Calculated properties

Q: What does DFT (PBEsol) give for a single Nb adatom at a densely packed step edge of Pt(100) (remark: the same calculation in r2SCAN+rVV10 missed its lab check on barriers; the adatom is metastable, as it's lower once it enters or rearranges the surface)?
A: The hopping barrier on the upper terrace is 1.814 eV, the hopping barrier along the step's foot is 1.059 eV, the barrier for descending the step by a hop, from its upper edge is 2.129 eV, the Ehrlich-Schwoebel barrier by a hop (descent saddle less terrace saddle) is 0.604 eV, the barrier for descending the step by exchange, from its upper edge is 0.267 eV and the Ehrlich-Schwoebel barrier by exchange (descent saddle less terrace saddle) is -1.258 eV.

Q: What does r²SCAN+rVV10 give for one adsorbed chromium atom at a step with a triangular microfacet (B type) on the (111) surface of iridium (remark: this method missed its lab check on barriers; the search for paths was incomplete; a saddle lies slightly off the traced path)?
A: The hopping barrier on the upper terrace is 0.163 eV, the hopping barrier along the step's foot is 0.406 eV, the barrier for descending the step by a hop, from its upper edge is 0.424 eV, the Ehrlich-Schwoebel barrier by a hop (descent saddle less terrace saddle) is 0.298 eV, the barrier for descending the step by exchange, from its upper edge is 0.938 eV and the Ehrlich-Schwoebel barrier by exchange (descent saddle less terrace saddle) is 0.812 eV.

Task: estimate the DFT (PBEsol) result for one adsorbed molybdenum atom at a step with a triangular microfacet (B type) on the (0001) surface of rhenium (remark: the same calculation in r2SCAN+rVV10 missed its lab check on barriers).
Answer: hopping barrier on the upper terrace 0.345 eV, hopping barrier along the step's foot 0.299 eV, barrier for descending the step by a hop, from its upper edge 1.423 eV, Ehrlich-Schwoebel barrier by a hop (descent saddle less terrace saddle) 1.116 eV, barrier for descending the step by exchange, from its upper edge 0.910 eV and Ehrlich-Schwoebel barrier by exchange (descent saddle less terrace saddle) 0.603 eV

Q: What does RPBE give for a single Ag adatom at a close-packed step of fcc Co(100) (remark: the same calculation in r2SCAN+rVV10 missed its lab check on barriers)?
A: The hopping barrier on the upper terrace is 0.253 eV, the hopping barrier along the step's foot is 0.133 eV, the barrier for descending the step by a hop, from its upper edge is 0.455 eV, the Ehrlich-Schwoebel barrier by a hop (descent saddle less terrace saddle) is 0.189 eV, the barrier for descending the step by exchange, from its upper edge is 1.018 eV and the Ehrlich-Schwoebel barrier by exchange (descent saddle less terrace saddle) is 0.751 eV.

Q: What does r²SCAN+rVV10 give for one adsorbed hafnium atom at a step with a triangular microfacet (B type) on the (111) surface of silver (remark: this method missed its lab check on barriers; a lower route may have been missed; the adatom is metastable, as it's lower once it enters or rearranges the surface)?
A: The hopping barrier on the upper terrace is 0.050 eV, the hopping barrier along the step's foot is 0.366 eV, the barrier for descending the step by a hop, from its upper edge is 0.776 eV, the Ehrlich-Schwoebel barrier by a hop (descent saddle less terrace saddle) is 0.726 eV, the barrier for descending the step by exchange, from its upper edge is 0.064 eV and the Ehrlich-Schwoebel barrier by exchange (descent saddle less terrace saddle) is 0.013 eV.

Task: estimate the RPBE result for an isolated Co adatom at the A step of stepped Pd(111) (square microfacet) (remark: the same calculation in r2SCAN+rVV10 missed its lab check on barriers; the adatom is metastable, as it's lower once it enters or rearranges the surface; the slab's magnetism may be an artefact).
Answer: hopping barrier on the upper terrace 0.115 eV, hopping barrier along the step's foot 0.543 eV, barrier for descending the step by a hop, from its upper edge 0.523 eV, Ehrlich-Schwoebel barrier by a hop (descent saddle less terrace saddle) 0.476 eV, barrier for descending the step by exchange, from its upper edge 0.108 eV and Ehrlich-Schwoebel barrier by exchange (descent saddle less terrace saddle) 0.061 eV

Task: estimate the DFT (PBEsol) result for a single Pd adatom at a densely packed step edge of Cu(100) (remark: the same calculation in r2SCAN+rVV10 missed its lab check on barriers).
Answer: hopping barrier on the upper terrace 0.760 eV, hopping barrier along the step's foot 0.396 eV, barrier for descending the step by a hop, from its upper edge 1.245 eV, Ehrlich-Schwoebel barrier by a hop (descent saddle less terrace saddle) 0.471 eV, barrier for descending the step by exchange, from its upper edge 0.662 eV and Ehrlich-Schwoebel barrier by exchange (descent saddle less terrace saddle) -0.112 eV

Q: What does RPBE give for an isolated Ti adatom at the A step of stepped Rh(111) (square microfacet) (remark: the same calculation in r2SCAN+rVV10 missed its lab check on barriers)?
A: The hopping barrier on the upper terrace is 0.282 eV, the hopping barrier along the step's foot is 0.445 eV, the barrier for descending the step by a hop, from its upper edge is 0.692 eV, the Ehrlich-Schwoebel barrier by a hop (descent saddle less terrace saddle) is 0.669 eV, the barrier for descending the step by exchange, from its upper edge is 0.312 eV and the Ehrlich-Schwoebel barrier by exchange (descent saddle less terrace saddle) is 0.289 eV.

Q: What does r²SCAN+rVV10 give for an isolated Ru adatom at the A step of stepped Os(0001) (square microfacet) (remark: this method missed its lab check on barriers)?
A: The hopping barrier on the upper terrace is 0.542 eV, the hopping barrier along the step's foot is 1.265 eV, the barrier for descending the step by a hop, from its upper edge is 0.848 eV, the Ehrlich-Schwoebel barrier by a hop (descent saddle less terrace saddle) is 0.085 eV, the barrier for descending the step by exchange, from its upper edge is 1.114 eV and the Ehrlich-Schwoebel barrier by exchange (descent saddle less terrace saddle) is 0.351 eV.

Task: estimate the RPBE result for a single Ir adatom at a densely packed step edge of Nb(110) (remark: the same calculation in r2SCAN+rVV10 missed its lab check on barriers; the adatom is metastable, as it's lower once it enters or rearranges the surface; the slab's magnetism may be an artefact).
Answer: hopping barrier on the upper terrace 0.540 eV, hopping barrier along the step's foot 0.537 eV, barrier for descending the step by a hop, from its upper edge 1.375 eV, Ehrlich-Schwoebel barrier by a hop (descent saddle less terrace saddle) 0.909 eV, barrier for descending the step by exchange, from its upper edge 0.560 eV and Ehrlich-Schwoebel barrier by exchange (descent saddle less terrace saddle) 0.094 eV

Task: estimate the RPBE result for one adsorbed ruthenium atom at a step with a triangular microfacet (B type) on the (0001) surface of magnesium (remark: the same calculation in r2SCAN+rVV10 missed its lab check on barriers; the adatom is metastable, as it's lower once it enters or rearranges the surface; it may sink or react before it hops; functionals disagree on its spin).
Answer: hopping barrier on the upper terrace 0.135 eV, hopping barrier along the step's foot 0.232 eV, barrier for descending the step by a hop, from its upper edge 0.690 eV, Ehrlich-Schwoebel barrier by a hop (descent saddle less terrace saddle) 0.555 eV, barrier for descending the step by exchange, from its upper edge 0.083 eV and Ehrlich-Schwoebel barrier by exchange (descent saddle less terrace saddle) -0.052 eV